At the SevenNet-l3i5 (machine-learned potential) level, trigonal BaPtBiO6 in P312, #149 shows a cell volume per atom of 17 Å³/atom. According to HSE06+D3(BJ), triclinic C4H4GaI3N2 in P-1, #2 ((010)-plane biaxial strain: -3.6%) (remark: doubtful) has a hole effective mass (harmonic mean over directions) of 1.594 mₑ.